| Formula | Symmetry | System | Method | Remark | Result |
|---|---|---|---|---|---|
| MoSn$_{2}$O$_{6}$ | P4$_{2}$/mnm | (001) surface, film thickness 19.4 Å | PBEsol | doubtful | vacuum work function 4.2 eV |
| PtPd$_{2}$Au | R-3m | - | HSE06 | - | DOS near E$_{F}$ (about ±0.2 eV) 0.861 states/eV per atom; mean carrier speed at the Fermi energy 4.384 10⁵ m/s |
| CaAuAl2 | Cmcm | Pb substituting for Al, 1 in 16 | PBEsol | - | DOS near E$_{F}$ (about ±0.4 eV) 0.303 states/eV per atom |
| CrCo$_{2}$ | Cmcm | - | PBEsol+DMFT | - | largest screened d-shell local moment in the paramagnetic phase 0.237 μ_B; largest instantaneous d-electron local moment 2.035 μ_B; m*/m$_{band}$ 1.472 |
| LaRhGa | P4/nmm | (100) surface, 10.7 Å film | r2SCAN | - | specific surface energy 1.1 J/m2 |
| In$_{2}$Ga$_{4}$PSb$_{5}$ | P3m1 | Sn$_{Sb}$ center (site 1 of 5), 1 in every 20 substituted | r2SCAN | doubtful: the moment doesn't fit the electron count, so bands are partly filled on this k-mesh | total spin moment m$_{s}$ of the cell 0.767 μ_B; maximum local spin moment 0.099 μ_B |
| MnAl12 | Im-3 | Pb substituting for Al, 1 in 24 | PET-OMat-S (machine-learned potential) | - | ΔE$_{sub}$ 1.7 eV |
| TaPd$_{2}$ | I4/mmm | (001) surface, film thickness 4.2 Å | HSE06 | doubtful: it includes the strain energy of another functional's geometry | specific surface energy 2.2 J/m2 |
| Sc$_{2}$SbS | Pnma | (100) surface, film thickness 9.9 Å | WC | - | vacuum work function 3.8 eV |
| Mg$_{5}$Zn$_{2}$In | Fmmm | Sn$_{In}$ center, 1 in every 4 substituted | MACE-MPA-0 (machine-learned potential) | doubtful | ΔE$_{sub}$ -0.3 eV |
| HfTi5N6 | P4/mmm | neutral Ti-on-Hf antisite, 48-atom cell | PBEsol | - | DOS near E$_{F}$ (about ±0.4 eV) 0.414 states/eV per atom |
| La$_{2}$ScPt$_{2}$ | P4/mbm | - | r2SCAN | - | lattice parameter a 7.722 Å; unit cell dimension c 4.180 Å |
| BaZrN2 | - | (100) film, about 10 Å thick | r2SCAN | - | electron affinity (EA) 1.1 eV |
| TiNbMo$_{4}$Ru$_{2}$ | R-3m | - | r2SCAN+D3(BJ)-ATM | - | DOS near E$_{F}$ (about ±0.2 eV) 1.012 states/eV per atom |
| Ag$_{5}$Se$_{2}$S | Imm2 | (100) surface, film thickness 6.6 Å | r2SCAN | doubtful: it includes the strain energy of another functional's geometry | specific surface energy 0.3 J/m2 |
| Cu$_{2}$SiS$_{3}$ | Imm2 | (010) surface, film thickness 10.8 Å | LDA | doubtful: it includes the strain energy of another functional's geometry | specific surface energy 0.4 J/m2 |